Calculated properties

DFT-LDA run on Tl₃AsSe₂S (Cm, monoclinic) (remark: doubtful: it includes the strain energy of another functional's geometry) finished: energy relative to the composition-weighted average of Tl₃AsSe₃ and Tl₃AsS₃ in their R3m forms = 2.625 meV per atom